First-principles data

B2CS in I-42d
functional: DFT (PBEsol)
V/N: 8.7 A^3/atom

Ag2GaBSe4 in I-4, No. 82, mercury-on-gallium substitution (Hg_Ga), 1 in 4
functional: DFT (PBEsol)
substitutional energy: 1.56 eV

HfNi4Al3 in R-3m, No. 166
functional: SOGGA
mean density of states in a window of roughly ±0.4 eV centred on EF: 0.529 states/eV per atom

LaYPS(11-20) surface in R3m, No. 160, 8.1 Å film
functional: DFT (PBEsol)
E_surf: 1.33 J m-2

CsNaCd2Sb2 in P-3m1, (11-20) surface, 12.1 Å film
functional: DFT (PBEsol)
ionization potential (IP): 3.68 eV

Ti2Pt2GaSb(110) surface in I-42d, No. 122, 6.4 Å film
functional: TASK
work function Φ: 3.84 eV

SnGe4S2Te3 in R3m, No. 160
functional: DFT-LDA
remark: doubtful: it includes the strain energy of another functional's geometry
formation energy per atom: -0.22 eV per atom

Cd2ZnTe3 in Cc, No. 9
functional: N12-SX
calculated Eg: 1.67 eV